First-principles data

| Crystal | System | Theory | Remark | Initial-state chemical shift of the In 1s binding energy from its mean in the defect-free film [eV] | Defect-induced initial-state shift in the In 1s binding energy of the same atom [eV] |
|---|---|---|---|---|---|
| a-InGaZnO4 obtained at a quenching rate of 270 K ps⁻¹ | In atom (bonded to 6 O; 3.61 Å from the defect) at interstitial H (charge -1; as H on metal; nearest metals Ga at 1.6 Å, Zn at 2.5 Å, Zn at 2.8 Å, Ga at 3.1 Å and Ga at 3.2 Å) | DFT (r2SCAN) | not checked against measurements; a learned potential made the glass; usually not the lowest form at this charge; without the cell's charged background, about 0.2 eV higher per unit of positive charge; with the core hole its sign may differ | 0.19 | -0.09 |